Simulation summary

r2SCAN molecular dynamics predicts that the recoil ejection of HfF from the surface of monoclinic HfO2(-111), initially bare, with 3.1 HF per nm² added (outward normal recoil of the entire HfF group, E = 25.49 eV (5 Hf-O bonds to the substrate, Hf depth 2.23 Å from the topmost atom), 1.31 nm² lateral cell, 0 K, 1 trajectory, ejected fragment = kicked atoms + ligands carried along − any that split off) has a Δz of the departing fragment at 10.3 fs of 0.51 Å, a Δz of the departing fragment at 22.3 fs of 1.07 Å, a Δz of the departing fragment at 32.8 fs of 1.52 Å, a Δz of the departing fragment at 46.3 fs of 2.04 Å, a Δz of the departing fragment at 61.3 fs of 2.54 Å and a Δz of the departing fragment at 77.8 fs of 3.01 Å. r2SCAN molecular dynamics gives the recoil ejection of AlF from the surface of reconstructed amorphous Al2O3 with F (21.05 eV recoil along the outward surface normal applied to AlF as a unit, bridging ligands included, 4 Al-O, 1 Al-F and 1 F-Al surface bonds, Al 2.99 Å beneath the topmost atom, 1.11 nm² supercell, T = 0 K, single MD trajectory, fragment taken as the kicked atoms with any ligands carried along, less any that detached) (remark: a learned potential made the glass) a Δz of the departing fragment at 5.82 fs of 0.54 Å, a Δz of the departing fragment at 12.01 fs of 1.07 Å, a Δz of the departing fragment at 17.57 fs of 1.51 Å, a Δz of the departing fragment at 24.92 fs of 2.02 Å, a Δz of the departing fragment at 33.44 fs of 2.53 Å and a Δz of the departing fragment at 44.22 fs of 3.06 Å. r2SCAN molecular dynamics predicts that the recoil ejection of ZrBr3 from the surface of monoclinic ZrO2(-111), initially bare, with O replaced by 2 Br at 6.8 per nm² (outward normal recoil of the entire ZrBr3 group, E = 2.348 eV (3 Zr-Br bonds to the substrate, Zr depth 2.12 Å from the topmost atom), 1.33 nm² lateral cell, 0 K, 1 trajectory, ejected fragment = kicked atoms + ligands carried along − any that split off) (remark: may be off, as the trajectory didn't conserve energy well) has a Δz of the departing fragment at 545.03 fs of 3.50 Å and a Δz of the departing fragment at 701.02 fs of 4.00 Å. r2SCAN molecular dynamics gives the recoil ejection of SiF2 from the surface of SiO2(0001) (α-quartz) slab with a bare, siloxane-closed surface and 4.9 HF per nm² added (outward normal recoil of the entire SiF2 group, E = 17.77 eV (2 Si-O bonds to the substrate, Si depth 1.34 Å from the topmost atom), 1.44 nm² lateral cell, 0 K, 1 trajectory, ejected fragment = kicked atoms + ligands carried along − any that split off) (remark: may be off, as the trajectory didn't conserve energy well) a Δz of the departing fragment at 7.51 fs of 0.53 Å, a Δz of the departing fragment at 16.42 fs of 1.07 Å, a Δz of the departing fragment at 25.98 fs of 1.52 Å, a Δz of the departing fragment at 42.45 fs of 2.03 Å, a Δz of the departing fragment at 78.45 fs of 2.51 Å and a Δz of the departing fragment at 153.45 fs of 3.00 Å.